Compound; Symmetry; Case; experiment; Method; Remark; Result
AuCu2Ag; I-4m2; -; -; r²SCAN; -; formation energy from the elements 0.0 eV per atom
zinc monoxide (ZnO); No. 156; under uniaxial strain of -2.4% in the [11-20] direction; unstrained ZnO (zincite, P63mc): refractive index 2.013 (at 589 nm); DD-RSH-CAM; -; "threshold energy for strong absorption (10 per micrometer) 3.461 eV; spectral reflectance at 589 nm 9.666 %; 589 nm refractive index 1.902; optical extinction coefficient at a wavelength of 589 nm 0.000; 193 nm refractive index 1.846; optical extinction coefficient at a wavelength of 193 nm 0.326"
Fe4Pt3Ag2; No. 12; -; -; SevenNet-0 (machine-learned potential); -; formation energy from the elements 0.0 eV per atom
HfInTe2; No. 166; -; -; SCAN; doubtful: it includes the strain energy of another functional's geometry; formation energy from the elements -0.5 eV per atom
Sr2Ca2Sb2S; I4/mmm; -; -; PET-OMAD-S (machine-learned potential); -; volume 32 Å3/atom
Fr3CsBrCl3; Amm2; -; -; HSE; -; "density ρ 4.354 g/cc; average distance from each atom to its closest neighbor 3.573 Å; cell parameter a 5.101 Å; unit-cell edge length b 14.46 Å; cell parameter along the c axis 10.22 Å; mean distance between the cesium site and the 6 closest atoms 3.586 Å"
MoRuCo; No. 194; -; -; GGA-PBEsol; -; formation energy from the elements 0.0 eV per atom
Ca2PdIrIn; No. 59; Pmmn ordered phase, 0% dissimilar pairs; -; r²SCAN; doubtful: the average over energy may be far from the value at the Fermi level itself, and can even change the other way; DOS within ~0.4 eV of EF 0.438 states/eV per atom
TaVIr2; No. 123; P4/mmm ordered phase, 100% dissimilar pairs; -; SevenNet-l3i5 (machine-learned potential); -; volume 15 Å3/atom
Cs4Pd2Te3Se; No. 6; -; -; HSE; -; "cell parameter a 7.062 Å; unit-cell edge length b 4.024 Å; cell parameter along the c axis 13.10 Å; density ρ 5.379 g/cc; average distance from each atom to its closest neighbor 2.935 Å"
Cu4CdHgSn2Te8; No. 38; at 8 GPa; -; r²SCAN; -; "longest Cu–neighbour distance in the first coordination sphere 2.478 Å; volume strain εV -11.49 %"
CaBF5; No. 31; -; -; r²SCAN; -; formation energy from the elements -3.5 eV per atom
dry ice (carbon dioxide); -; -; -; r2SCAN+D3(BJ); -; formation energy from the elements -1.4 eV per atom
Hf4Ru3Co; No. 47; +1% biaxial strain in (001), no Poisson relaxation; -; r²SCAN; -; magnetic moment per atom 0.2 μB per atom
Ta5W3; No. 229; -; -; HSE; -; volume 17 Å3/atom
potassium metaniobate (KNbO3); No. 221; at 16 GPa; -; HSE; doubtful; directionally averaged hole effective mass (harmonic mean) 1.305 m_0